First-principles data

At the RPBE + dilute-defect thermodynamics level, the Pdᵢ defect in palladium silicide [P-62m, hexagonal] (remark: not checked against measurements; the crystal distorts easily, so it may depend on the cell; a host atom left its site as it relaxed; may depend on the cell's size) shows an effective formation energy at low temperature (stoichiometric crystal) of 0.67 eV.

According to r²SCAN ΔSCF on r²SCAN+rVV10 geometries, a C atom (in C10H12HfLaO3; bonded to H, 2 C and La; one of 10 alike) of the adsorbed product of the step Hf-O-H* + LaCp3 → Hf-O-La(C5H5)2* + CpH (earlier: HfCl4 binds at O-H and loses Cl as HCl, then H2O replaces the grafted group's Cl with OH, releasing HCl (three times)) on SiO₂(101) (α-cristobalite, single SiOH: 4.9 nm⁻²) (surface coverage 0.61 nm⁻²) (remark: not checked against measurements; the product may have lower forms; less sure, as electrons probably drifted into a level that the hole pulls down) has a core-level C 1s binding-energy shift (relative to C bonded to H, 2 C and La in gaseous LaCp3) of 0.10 eV and a final-state (screening) part of the C 1s shift (relative to C bonded to H, 2 C and La in gaseous LaCp3) of -0.54 eV.

According to HSE06 (partly with r²SCAN force constants) + T-matrix and Boltzmann transport, the P_Zn defect in indium gallium zinc oxide [R3m, rhombohedral] (ordered structure, charge state +3, phonon-carrier scattering neglected, defect concentration 1×10²⁰ cm⁻³, directionally averaged) (remark: the same calculation in r2SCAN missed its lab check on dopants that give free carriers; the defect's scattering is probably a little low; the real, disordered material conducts heat much less well; probably a little high, from the phonon mesh) has a reduction of the lattice thermal conductivity at 300 K of 34 % and an added thermal resistivity at 300 K of 20 m K/kW.

According to DFT (PBEsol), interstitial N at the metastable form of the coincidence interface of IrAl(110) with O-terminated α-quartz SiO2(0001) (one solute atom per 1.27 nm², matched at 10:6 surface cells, rotated by 0°, SiO2 strained by 1.4% and -0.6%) (remark: not checked against measurements; an idealized interface, with no sites tried inside the SiO2; the partner has distorted; the clean interface may be only metastable) has a segregation energy from an interstitial site in bulk IrAl (negative if bound) (most stable site) of -3.58 eV.

At the r²SCAN-D4//ωB97X-D3(BJ) level, the gas-phase dissociation CHBrI2 → CBrI2 + H (remark: not checked against measurements) shows a bond dissociation energy at 0 K of 3.66 eV.

According to RPBE//rev-vdW-DF2, H(ads) on Rh(111) precovered with C5H5 at 2.5 groups/nm² (in-plane cell area 1.57 nm²) (remark: the same calculation in rev-vdW-DF2 missed its lab check on clean surfaces) has a formation energy (against H2(g)) of -0.27 eV.

At the PBEsol ΔSCF on r²SCAN+rVV10 geometries level, a C atom (in C11H21O2; bonded to 4 C; one of 2 alike) of reacted 2,2,6,6-tetramethyl-3,5-heptanedione (enol) (turned into C11H21O2 (with H from the slab, on Si)) on dimerized Si(100) (2×1) with a monolayer of H, one on each dimer atom (surface coverage 0.42 nm⁻²) (remark: its lab check passed, but had no case like this; other products may be lower) shows a core-level C 1s binding energy (from the vacuum level of the adsorbate-free surface, calibrated to one measured line) of 289.64 eV.

According to HSE06 on r²SCAN geometries, a Ga atom (with a share of the trapped electrons; neighbours O at 1.86, 1.89 and 1.91 Å; nearest metal Ga at 2.50 Å; 1.34 Å from the defect) at an O vacancy (charge 0; the missing O was bonded to 2 Ga and 1 Zn; nearest metals Ga at 1.3 Å, Ga at 1.7 Å, Zn at 2.3 Å, Ga at 3.1 Å and Zn at 3.1 Å) in amorphous In-Ga-Zn oxide (In:Ga:Zn = 1:3:6) (remark: such values missed their lab check; a learned potential made the glass) has a quadrupole coupling C_Q of ⁷¹Ga of 19.4 MHz and a field-gradient asymmetry η of 0.54.

According to r²SCAN on r²SCAN+rVV10 geometries, a free-standing (111) film of 8 cation layers cut from polar orthorhombic (Pca21) HfO2 (polar axis c, bare) (remark: not checked against measurements; includes the effect of the field from its faces' net charge) has an excess energy per surface area (mean of both faces, relative to the crystal) of 1.610 J/m² and an energy relative to the bulk monoclinic (P21/c) phase of 343.8 meV per cation.

According to binary-encounter-Bethe (BEB) theory on Hartree-Fock orbitals with an ωB97M-V threshold, gaseous AlH(OSiH3) (name: hydrido(siloxo)aluminium) (remark: not checked against measurements) has a total electron-impact ionization cross section at 50 eV of 8.65 Å², a total electron-impact ionization cross section at 70 eV of 8.85 Å², a total electron-impact ionization cross section at 100 eV of 8.38 Å², a total electron-impact ionization cross section at 200 eV of 6.40 Å², a total electron-impact ionization cross section at 500 eV of 3.66 Å² and a total electron-impact ionization cross section at 1000 eV of 2.19 Å².

According to CCSD(T)//PBE0-D3(BJ), the gas-phase reaction SiPh(OMe)3 + HF → SiF(OMe)3 + C6H6 (remark: not checked against measurements) has a reaction enthalpy at 298 K of -143.0 kJ/mol.

At the r²SCAN-D4//ωB97X-D3(BJ) level, gaseous Mo(MeCp)(CO) (name: carbonyl(methylcyclopentadienyl)molybdenum) (remark: not checked against measurements; a ground state's spin is unsure) shows a vertical electron affinity of 0.73 eV, an adiabatic electron affinity of 0.88 eV and an anion vertical detachment energy of 0.92 eV.

According to rev-vdW-DF2, SiBr4 adsorbed on bare W(110) (coverage 0.88 per nm², reacted: split into SiBr (on W) and 3 × Br (on W), 3 Br-Si bonds opened) has a shortest bond from adsorbate Si to surface W of 2.44 Å.

At the r²SCAN+rVV10 on rev-vdW-DF2 geometries level, an ordered monolayer of the carboxylic acid C9H18O2 (R-COOH → RCOO* + ½ H2, R = octyl) on clean Ta(110) (remark: not checked against measurements; a small difference, which magnifies errors; at one density or more, a carboxylate has bent over, and binds through its carbon too) shows a reaction energy per added molecule (on going from 3.72 to 4.35 per nm², negative if favourable) of -3.6 eV and a reaction energy per added molecule (on going from 4.35 to 5.21 per nm², negative if favourable) of -1.5 eV.

At the r²SCAN+rVV10 level, SO₂ on an unpassivated Ge(100) wafer surface, p(2×2) with buckled dimers (not dissociated, surface concentration 0.78E14 cm-2) shows a shortest bond from adsorbate S to surface Ge of 2.47 Å, a shortest bond from adsorbate O to surface Ge of 1.93 Å and a largest change in S-O bond length on adsorption of 0.157 Å.

According to r²SCAN + Boltzmann transport with a constant mean free path, NaAu2 [Fd-3m] (r2SCAN structure) (remark: this method missed its lab check; the bands' parts of the mean Hall coefficient nearly cancel, so unequal scattering could change even its sign) has an apparent carrier density from the size of the mean Hall coefficient at 295 K of 3.92 ×10²² cm⁻³ and a Hall mobility at 295 K per nm of mean free path of 1.04 cm²/(V s).